Sr2RuN2 (space group I4/mmm, tetragonal) was studied in r2SCAN+rVV10, where its magnetization M equals 0.00 μB per atom.
Within HSE06, CuSbS3 (space group R-3, rhombohedral) is found to have a magnetization M of 0.00 μB per atom.
titanium niobium oxide (space group P1, triclinic) was studied in r²SCAN, where its magnetization M equals 0.00 μB per atom.
Within r²SCAN, Hf2TiN (space group C222_1, orthorhombic) is found to have a magnetization M of 0.00 μB per atom.